According to r2SCAN+U, Ba3CoRu2O9 (P-3m1) (at 600 K) has a third-order force as a percentage of the second-order force for classical thermal displacements of 24, a % of heat-carrying phonon scattering from 4ph processes of 9 and a coherence contribution to lattice thermal conductivity in percent of 17.
At the r2SCAN level, CsPb(CO3)F (P-6m2) shows a per cent change in a-axis length for a unit-cell volume change of 1 per cent of 0.33 and a Δc/c_0 in percent at a ΔV/V_0 of 1% of 0.34.
According to HSE06+SOC, n-type carriers in Sr3PN (#221) has a Seebeck coefficient at 300 K and a carrier concentration of 1e+18 cm⁻³ of -427 μV K⁻¹, a Seebeck coefficient at 300 K and a carrier concentration of 1e+19 cm⁻³ of -235 μV K⁻¹, a Seebeck coefficient at 300 K and a carrier concentration of 1e+20 cm⁻³ of -84 μV K⁻¹ and a Seebeck coefficient at 300 K and a carrier concentration of 1e+21 cm⁻³ of -25 μV K⁻¹.
At the r2SCAN+rVV10 level, Sn2(SO4)3 (R-3) shows a Sn-projected mean phonon frequency of 153 cm⁻¹, a S-projected mean phonon frequency of 678 cm⁻¹ and an O-projected mean phonon frequency of 509 cm⁻¹.
According to HSE06, SrBiO(BO3) (#14) has an optical dielectric constant of 3.66, a refractive index n of 1.91, a birefringence magnitude of 0.113, a below-gap reflectance of 0.098 and an optical polarizability of 11.3 Å³ per formula unit.
According to r2SCAN, NaP (sodium monophosphide) (#19) has an optical dielectric constant of 7.00, an ionic dielectric constant of 5.81, a refractive index n of 2.65, a birefringence magnitude of 0.566, a below-gap reflectance of 0.204 and an optical polarizability of 6.77 Å³ per formula unit.
At the r2SCAN level, Na2PdP2O7 (#15) (at 600 K) shows a frequency at which the normalised accumulated lattice thermal conductivity reaches 50% of 46 cm⁻¹ and a frequency at which the normalised accumulated lattice thermal conductivity reaches 90% of 242 cm⁻¹.
At the r2SCAN level, Ba2Zn2B6O13 (#2) shows a maximum polar-mode LO frequency ω_LO of 1508 cm⁻¹.
According to r2SCAN+U, Mg2NiO3 (#164) (at 600 K) has a phononic part of the thermal conductivity of 11 W/(m K), a κ_lat without phonon-isotope scattering of 12 W/(m K), a lattice thermal conductivity of a polycrystal with 100 nm grains of 8.4 W/(m K), a lattice contribution to the thermal diffusivity of 2.7 mm²/s, a ρc_v of 4.17 MJ/(m³ K) and a C_v-weighted anharmonic phonon linewidth as % of frequency of 2.4.
At the r2SCAN+rVV10 level, Ga2SnTe (#122) (at 600 K) shows a median mean free path Λ of thermal energy carriers of 83 nm, a median group speed of heat-conducting phonon modes of 2.1 km/s and a median phonon lifetime (heat-carrying modes) of 43 ps.
According to r2SCAN+SOC, n-type carriers in Ba2SrUO6 (#14) (remark: The electrons are so heavy that they may hop rather than move in bands, which the calculation assumes) has a Seebeck coefficient at 900 K and a carrier concentration of 1e+18 cm⁻³ of -806 μV K⁻¹, a Seebeck coefficient at 900 K and a carrier concentration of 1e+19 cm⁻³ of -607 μV K⁻¹, a Seebeck coefficient at 900 K and a carrier concentration of 1e+20 cm⁻³ of -408 μV K⁻¹ and a Seebeck coefficient at 900 K and a carrier concentration of 1e+21 cm⁻³ of -203 μV K⁻¹.
According to r2SCAN, ABW-type CsAlSiO4 has a refractive index n_a (E ∥ a) of 1.585, a refractive index n_b (E ∥ b) of 1.585 and a n (E ∥ c) of 1.585. Measurements on CsAlSiO4 (phase not stated) find a refractive index of 1.574 (at 589 nm).
According to r2SCAN, AgSeF6 (#225) has an average phonon frequency of 209 cm⁻¹, a Debye temperature from the mean phonon frequency of 401 K, a max. phononic bandgap width of 45 cm⁻¹, a zero-point energy of 38.9 meV atom⁻¹ and a constant-volume specific heat (Cv, 298 K) of 0.595 J g⁻¹ K⁻¹.
At the r2SCAN level, Ac2BiIrO8 (P-1) (at 300 K) shows a lattice thermal conductivity along the a axis within a single 100 nm grain of 2.4 W/(m K), a single-grain lattice thermal conductivity κ_l (b axis, 100 nm grain) of 3.8 W/(m K) and a lattice thermal conductivity along the c axis within a single 100 nm grain of 5.5 W/(m K).
According to r2SCAN+SOC, Cu2ZnSnS4 (P-42c) (remark: The undoped crystal's own electrons and holes change the coefficient by 10 μV/K or more up to 10¹⁸ per cm³ at 600 K and up to 10¹⁹ at 900 K, and the second set's often at heavier doping and lower temperature too. Those values, of which some even have their sign reversed, hang on the gap, and on giving electrons and holes the same relaxation time. r2SCAN usually makes a gap too narrow. HSE06 gives these bands a gap of 1.28 eV) has an intrinsic Seebeck coefficient at 300 K with DOS scattering of -742 μV K⁻¹, an intrinsic Seebeck coefficient at 600 K with DOS scattering of -354 μV K⁻¹ and an intrinsic Seebeck coefficient at 900 K with DOS scattering of -225 μV K⁻¹.
According to r2SCAN+SOC, hole carriers in α-LiErO2 has a maximum S²σ/τ at 300 K of 59 ×10¹⁰ W/(m K² s), a maximum S²σ/τ at 600 K of 110 ×10¹⁰ W/(m K² s) and a maximum S²σ/τ at 900 K of 130 ×10¹⁰ W/(m K² s).
At the r2SCAN level, GaHfSbO6 (#102) shows a square of the largest thickness-shear coupling factor k of 0.6 %, a largest thin-film piezoelectric coefficient e_31,f of 0.39 C/m2 and a max. energy harvesting FoM of 1.1 GPa.
At the r2SCAN+SOC level, hole carriers in Mg3(BO3)2 (magnesium orthoborate) (#58) shows a maximum S²σ/τ at 300 K of 19 ×10¹⁰ W/(m K² s), a maximum S²σ/τ at 600 K of 34 ×10¹⁰ W/(m K² s) and a maximum S²σ/τ at 900 K of 39 ×10¹⁰ W/(m K² s).
According to r2SCAN+U, ScWO4 (#65) has a magnetic moment of 0.00 μ_B/atom.
At the r2SCAN level, PrPdCd (P-62m) shows an a-axis resistivity at 300 K of 66 μΩ-cm and a resistivity parallel to c at 300 K of 35 μΩ-cm.
According to r2SCAN+U, SrV10O15 (#64) has an average on-site IFC (Sr) of 31 N/m, an average on-site IFC (V) of 296 N/m and an average on-site IFC (O) of 208 N/m.
At the r2SCAN+SOC level, hole carriers in YScO3 (yttrium scandate) (#185) shows a Seebeck coefficient at 300 K and a carrier concentration of 1e+18 cm⁻³ of 630 μV K⁻¹, a Seebeck coefficient at 300 K and a carrier concentration of 1e+19 cm⁻³ of 434 μV K⁻¹, a Seebeck coefficient at 300 K and a carrier concentration of 1e+20 cm⁻³ of 256 μV K⁻¹ and a Seebeck coefficient at 300 K and a carrier concentration of 1e+21 cm⁻³ of 132 μV K⁻¹.
At the r2SCAN+SOC level, Hg2CdSe3 (#9) (remark: The undoped crystal's own electrons and holes change the coefficient by 10 μV/K or more up to 10¹⁹ per cm³ at 300 K, up to 10²⁰ at 600 K and up to 10²⁰ at 900 K, and the second set's often at heavier doping and lower temperature too. Those values, of which some even have their sign reversed, hang on the gap, and on giving electrons and holes the same relaxation time. r2SCAN can close a real gap) shows an intrinsic Seebeck coefficient at 300 K with DOS scattering of -51 μV K⁻¹, an intrinsic Seebeck coefficient at 600 K with DOS scattering of -42 μV K⁻¹ and an intrinsic Seebeck coefficient at 900 K with DOS scattering of -37 μV K⁻¹.
According to HSE06+SOC, hole carriers in Bi2Se2S (#160) has a maximum S²σ/τ at 300 K of 17 ×10¹⁰ W/(m K² s), a maximum S²σ/τ at 600 K of 42 ×10¹⁰ W/(m K² s) and a maximum S²σ/τ at 900 K of 75 ×10¹⁰ W/(m K² s).